crystal, symmetry, system, method, result
PdSbAs, P213, (111) surface, DFT (r2SCAN), surface energy per unit area 0.96 J/m2
(112) orthorhombic Er2 La1 Si4 surface, "Immm, #71", -, DFT (r2SCAN), work function 3.74 eV
Sr2Hf7O16, R-3, -, Boltzmann equation in the hybrid HSE06, relative weight of the Wigner coherence term in κ_lat at 300 K (BTE with the HSE06 hybrid functional) 11.37 %; κ_L anisotropy (max/min) at 300 K from the HSE06 phonon BTE 1.18; lowest directional lattice thermal conductivity at 300 K from the Boltzmann transport equation with HSE06 5.35 W/(m K); HSE06 average phonon linewidth-to-frequency ratio at 300 K 2.4 %; Tr(κ_ph)/3 at 300 K at the HSE06 level 5.66 W/(m K)
rhombohedral Cu1 F6 Ni1, "R-3, #148", -, DFT (r2SCAN), E_form -1.79 eV/atom